With DFT (r2SCAN), we obtain for tetragonal Pd4Pt4Ga in I4/mmm, tetragonal a bulk modulus of 222 GPa. With DFT (r2SCAN), we obtain for orthorhombic Ba3Pd2In9 in Immm, orthorhombic an unscreened plasma frequency of 2.67 eV, a v_F,rms of 4.20 ×10⁵ m/s, a bulk resistivity × electron mean free path of 32.8 ×10⁻¹⁶ Ω m², a minimum unscreened plasma frequency of 2.24 eV, a max. plasma freq. of 3.08 eV and a product of resistivity and electron mean free path along the most favourable axis of 25.9 ×10⁻¹⁶ Ω m². With DFT (r2SCAN), we obtain for orthorhombic Ba4Pd3Ge in Pmm2, orthorhombic (remark: metallic, and in good metals electrons carry most of the heat) a Pugh's ductility index (B/G) of 3.02, a longitudinal sound velocity of 2.63 km/s, a transverse sound velocity of 1.26 km/s, an average acoustic velocity of 1.42 km/s, a characteristic Debye temperature Θ of 133 K and a κ_min of 0.29 W m⁻¹ K⁻¹. With DFT (r2SCAN), we obtain for tetragonal Ca2Ni4RhSb3 in P-4m2, tetragonal a total magnetic moment per atom of 0.00 μB/atom. With DFT (r2SCAN), we obtain for monoclinic Ac2GaSi in P21/m, monoclinic a N(E_F) with SOC of 0.45 per eV per atom. With r2SCAN shifted to the HSE06 gap, we obtain for trigonal Sc2Se3 in P-31c, trigonal a static refractive index n(0) of 2.79, a high-frequency dielectric constant ε_∞ of 7.77, a real part of the complex refractive index at 589 nm of 3.31, a Δn (long-wavelength limit) of 0.032, a birefringence Δn at 589 nm of 0.044 and a lowest photon energy with direct absorption coefficient α_dir ≥ 1 μm⁻¹ of 2.18 eV. With DFT (r2SCAN), we obtain for monoclinic KLiAgF6 in C2, monoclinic a cell volume per atom of 15.5 Å³/atom. Calculations on SrAg2InGe in Imm2 with DFT (r2SCAN) yield a mean interband ε″ (800–2500 nm) of 14. Calculations on tetragonal TaCuGa in I4/mmm, tetragonal with DFT (r2SCAN) yield a 4p-projected electron count per Ga site in the occupied bands of 2.6 and a gallium 4p band centre (filled states only, Fermi level at zero) of -3.39 eV. Calculations on monoclinic Ca2CuRh3O8 in Cm, monoclinic with r2SCAN+U yield a Néel temperature of 46 K, a mean-field estimate of the ordering temperature of 181 K, a Weiss temperature θ_W of 7.6 K, a spin wave (SW) bandwidth W_SW of 128 meV and a highest magnon speed of 19 km/s. Calculations on rhombohedral Na6NpO6 in R-3, rhombohedral with r2SCAN+U yield a calculated band-gap energy of 3.02 eV. Calculations on tetragonal CaAu2Zn2 in I4/mmm, tetragonal with DFT (r2SCAN) yield a partial DOS of Ca 3d states at E_F per eV and Ca atom of 0.42, a partial DOS of Au 5d states at E_F per eV and Au atom of 0.055 and a partial DOS of Zn 3d states at E_F per eV and Zn atom of 0.005. Calculations on orthorhombic HfCoSi2 in Immm, orthorhombic with DFT (r2SCAN) yield a mean interband ε″ (800–2500 nm) of 33. Calculations on Ba5Bi5O13 in C2 with DFT (r2SCAN) yield a mean Ba Bader volume of 24.7 Å^3, a mean Bi Bader volume of 19.4 Å^3 and a mean O Bader volume of 15.4 Å^3. With DFT (r2SCAN), we obtain for rhombohedral Na3PtSc3O8 in R-3m, rhombohedral a cohesive energy per atom with spin-orbit coupling (SOC) of 5.52 eV per atom. With DFT (r2SCAN), we obtain for tetragonal Zr2MoCo in P4/mmm, tetragonal a bulk modulus of 140 GPa. With DFT (r2SCAN), we obtain for orthorhombic Ga5Sn in Immm, orthorhombic a N(E_F) with SOC of 0.46 per eV per atom. Calculations on tetragonal NbRh2Ir in P4/mmm, tetragonal with DFT (r2SCAN) yield a small-sphere absorption in water over the 400–700 nm range of 5.7 μm²/μm³ and a small-sphere absorption in water over the 700–1350 nm range of 2.7 μm²/μm³. With DFT (r2SCAN), we obtain for monoclinic La3Ir2Si4 in C2/m, monoclinic an ε_2^inter(3 eV) of 13 and an ε_2^inter(5 eV) of 9.8. With DFT (r2SCAN), we obtain for MgGa2O4 in P4122 a ΔE(VB1–VB2) of 0.00 eV. Calculations on orthorhombic CuNiCoS4 in Imma, orthorhombic with DFT (r2SCAN) yield a partial DOS of Cu 3d states at E_F per eV and Cu atom of 0.27, a partial DOS of Ni 3d states at E_F per eV and Ni atom of 0.42, a partial DOS of Co 3d states at E_F per eV and Co atom of 0.12 and a partial DOS of S 3p states at E_F per eV and S atom of 0.31. With DFT (r2SCAN), we obtain for marcasite-type RuP2 in Pnnm, orthorhombic a Pugh's ductility index (B/G) of 1.31, a longitudinal sound velocity of 8.08 km/s, a transverse sound velocity of 4.96 km/s, an average acoustic velocity of 5.48 km/s, a characteristic Debye temperature Θ of 668 K and a κ_min of 1.7 W m⁻¹ K⁻¹. Calculations on tetragonal Mg2Rh4GaSi in P4/mmm, tetragonal with DFT (r2SCAN) yield an electric field gradient (EFG) V_zz at rhodium nuclei of -0.80 ×10²¹ V/m², an asymmetry parameter of the electric field gradient at Rh of 0.65, an electric field gradient (EFG) V_zz at gallium nuclei of 0.03 ×10²¹ V/m² and an electric field gradient (EFG) V_zz at silicon nuclei of 0.00 ×10²¹ V/m². With DFT (r2SCAN), we obtain for Fe4GeAs3 in Pm a 3d-projected electron count per Fe site in the occupied bands of 6.9, an iron 3d band centre (filled states only, Fermi level at zero) of -2.62 eV, a 4s-projected electron count per Ge site in the occupied bands of 1.5, a germanium 4s band centre (filled states only, Fermi level at zero) of -9.16 eV, a 4p-projected electron count per Ge site in the occupied bands of 2.9 and a germanium 4p band centre (filled states only, Fermi level at zero) of -3.89 eV. In the lab, Ba3BP3O12 (Ibca) shows a density of 4.209 g/cm³ (orthorhombic, calculated from X-ray cell). Calculations on orthorhombic Ba3BP3O12 in Ibca, orthorhombic with DFT (r2SCAN) yield a shear modulus of elasticity of 28.6 GPa, a Young's modulus E of 75.0 GPa, a negative ratio of transverse to axial strain of 0.31, a density ρ of 4.15 g cm⁻³, an incompressibility K of 65.5 GPa and a universal anisotropy factor A_U of 0.75. Calculations on monoclinic Ti2RhIrSb2 in Pm, monoclinic with DFT (r2SCAN) yield a ΔE(VB1–VB2) of 0.00 eV. Calculations on rhombohedral Ti2GaC in R-3m, rhombohedral with DFT (r2SCAN) yield an ε_2^inter(0.5 eV) of 24, an ε_2^inter(0.75 eV) of 31, an ε_2^inter(1 eV) of 29, an ε_2^inter(1.25 eV) of 19, an ε_2^inter(1.5 eV) of 20 and an ε_2^inter(2 eV) of 23. Calculations on cubic CsFe(CN)3 in Fm-3m, cubic with DFT (r2SCAN) yield a minimum carbon–nitrogen bond distance d_min of 1.17 Å, a minimum iron–carbon bond distance d_min of 1.89 Å, a minimum iron–nitrogen bond distance d_min of 1.93 Å and a minimum cesium–nitrogen bond distance d_min of 3.57 Å. With r2SCAN shifted to the HSE06 gap, we obtain for cubic Ba2YAuO6 in Fm-3m, cubic a lowest photon energy with direct absorption coefficient α_dir ≥ 10 μm⁻¹ of 3.86 eV, a 589 nm absorption coefficient due to k-conserving transitions of 0.00 per μm and a η_max of an ideal 0.5 μm thick solar cell (direct transitions only) of 1.2 %. With DFT (r2SCAN), we obtain for Tl3Al2F9 in R-3c an electric field gradient (EFG) V_zz at thallium nuclei of 3.61 ×10²¹ V/m², an asymmetry parameter of the electric field gradient at Tl of 0.11, an electric field gradient (EFG) V_zz at aluminum nuclei of 0.95 ×10²¹ V/m², an asymmetry parameter of the electric field gradient at Al of 0.00, a modulus of the aluminum nuclear quadrupole coupling e²Qq/h of 3.37 MHz and a highest nuclear quadrupole resonance frequency of aluminum of 1.01 MHz. With DFT (r2SCAN), we obtain for monoclinic Sr6PtZn2 in P21/c, monoclinic a total magnetic moment per atom of 0.03 μB/atom. With DFT (r2SCAN), we obtain for tetragonal Sr2Mg5As3N2 in I4/mmm, tetragonal a ΔH_f of -0.98 eV per atom.